Simulation summary

Crystal; System; Functional; Remark; Occupied Kohn–Sham defect level relative to the CBM, q = 0 [eV]
V_O in amorphous In-Mg-O (In:Mg = 5:1 at. ratio); average over sites; HSE06 (relaxed in HSE06); "a learned potential made the glass; probably too shallow; leaves out levels buried in the valence band, so may be too shallow; some of its traps are shallow in r2SCAN, and may ionise in a larger cell"; -0.84